DFT results

At the PBEsol+U level, rhombohedral RhMgBa3O6 (space group R-3c, #167) shows a strongest infrared line of 521 cm-1, a strongest infrared line's intensity of 2229 km/mol, a total infrared intensity of 7963 km/mol and a highest polar longitudinal frequency of 601 cm-1.